Simulation summary

rev-vdW-DF2 gives the band of the bend of OH bonded to Si (the highest in wavenumber of 3 such; one mode per cell) at the reacting site after the step Si-O-H* + HfCl4 → Si-O-HfCl3* + HCl (earlier: SiCl4 binds at O-H and loses Cl as HCl, then H2O replaces the grafted group's Cl with OH, releasing HCl (three times)) on α-cristobalite SiO2(101) with a single-silanol density of 4.9 nm⁻² (1.6 nm² cell) (remark: not checked against measurements; the product may have lower forms) an IR intensity per cell with the field normal to the surface of 12 km/mol.